Task: estimate the RPBE//rev-vdW-DF2 result for the reaction Rh(MeCp)(chd)* → Rh(MeCp)* + chd* on Rh(111) precovered with 10.2 H per nm² (1.57 nm² cell, chd: 1,3-cyclohexadiene) (remark: the saddle is mainly another motion than the bond's breaking; the clean surface's value is doubtful).
Answer: TS energy shift, covered minus clean surface, gas-referenced 0.42 eV

Q: What does r²SCAN+rVV10//rev-vdW-DF2 give for the reaction Ru(cymene)(chd)* + O* → Ru(cyclo[CH2CHCHCHCHCH])(cymene)* + OH* on Ru(10-15) precovered with 5.9 O per nm² (1.69 nm² cell, chd: 1,3-cyclohexadiene, cymene: p-cymene) (remark: the same calculation in rev-vdW-DF2 missed its lab check on clean surfaces' barriers; the barrier may be far too high, as the path may not begin at the reactant's lowest pose; the layer rearranges into a higher form than its reference, and a lower one may exist; the search may have missed a lower arrangement of the layer; the clean surface's cell may differ in width)?
A: The TS energy shift, covered minus clean surface, gas-referenced is 3.55 eV.

Q: What does optB88-vdW//rev-vdW-DF2 give for the dissociation step O$_2$(a) → 2 O(a) over Ir(111) with an acac surface density of 3.1 nm⁻² (1.61 nm² cell, acac: acetylacetonate) (remark: the same calculation in rev-vdW-DF2 missed its lab check on clean surfaces' barriers; the layer has a lower arrangement that the search missed; counts from the reactant's rearranged layer; the search may have missed a lower arrangement of the layer; the clean surface's cell may differ in width)?
A: The TS energy shift, covered minus clean surface, gas-referenced is 0.05 eV.